Calculations on a-In-Sn-O with an In:Sn atomic ratio of 1:1 with DFT (r2SCAN) (remark: a learned potential made the glass; not checked against measurements) yield a share of In atoms with coordination number 4 of 2 %, a share of In atoms with coordination number 5 of 34 %, a share of In atoms with coordination number 6 of 61 % and a share of In atoms with coordination number 7 of 3 %.

With DFT (r2SCAN), we obtain for amorphous In-Ga-Zn oxide (In:Ga:Zn = 3:1:2) (remark: a learned potential made the glass) a share of In atoms with coordination number 4 of 3 %, a share of In atoms with coordination number 5 of 47 %, a share of In atoms with coordination number 6 of 48 % and a share of In atoms with coordination number 7 of 1 %.

With DFT (r2SCAN), we obtain for amorphous In-Si oxide (In:Si = 14:1) (remark: a learned potential made the glass; not checked against measurements) a share of In atoms with coordination number 4 of 2 %, a share of In atoms with coordination number 5 of 37 %, a share of In atoms with coordination number 6 of 58 % and a share of In atoms with coordination number 7 of 3 %.

Calculations on a-In-Zn-O with an In:Zn atomic ratio of 1:5 with DFT (r2SCAN) (remark: a learned potential made the glass) yield a share of In atoms with coordination number 4 of 4 %, a share of In atoms with coordination number 5 of 56 % and a share of In atoms with coordination number 6 of 40 %.